First-principles data

Crystal  Case  Theory  Remark  Result
clean TiN(100)  C atom (bonded to N and 2 C; 4.2 Å above the adsorbate-free surface's top heavy atom) of intact adsorbed benzotriazole, coverage 0.86 per nm²  RPBE ΔSCF on r²SCAN+rVV10 geometries  its lab check passed, but had no case like this; the hole is probably overscreened in this small cell; a charge-transfer final state, so the main line may lie higher  core-level C 1s binding energy (from the Fermi level, calibrated to one measured line) 286.38 eV
*AlH3F → *AlH2F + *H over W(110)  -  rev-vdW-DF2  this method missed its lab check  activation barrier from the adsorbed reactant 0.05 eV
gas-phase dissociative ionization e⁻ + FeMe → Fe + CH3⁺ + 2 e⁻  -  r²SCAN-D4//ωB97X-D3(BJ)  not checked against measurements  thermochemical threshold energy at 0 K 12.26 eV
bare C54-TiSi2(001)  surface Si atom (bonded to H, 2 Si and 4 Ti; level with the adsorbate-free surface's top heavy atom) beside reacted PH3 (split into PH2 (on Si and Ti) and H (on Si and Ti)), coverage 0.64 per nm²  r²SCAN on r²SCAN+rVV10 geometries  the thin slab distorts; the surface is metastable, as it has a lower form; other products may be lower  Bader charge of Si (ground state) -0.04 e; Bader charge of Si (with the core hole, counting its charge) -0.71 e